Task: estimate the DFT (PBEsol) result for an ultrathin sheet of Cl₃Cr₂F₃.
Answer: lattice constant a 5.563 Å and height between the outermost atoms 2.345 Å

Q: What does DFT (PBEsol) give for the (001) surface of Cu5Zn2 (C2/m) (11.6 Å film)?
A: The surface energy is 1.76 J/m².

Task: estimate the revPBE result for the (100) facet of cuprostibite (dicopper antimonide) (8.1 Å thick) (remark: doubtful: it includes the strain energy of another functional's geometry).
Answer: surface energy 0.65 J/m²

Task: estimate the DFT (PBE) result for Hg substituting for Al (site 2 of 5) in GaAl5N5P (P3m1) (1 in 15).
Answer: density of states within about 0.4 eV of the Fermi level 0.029 states/eV per atom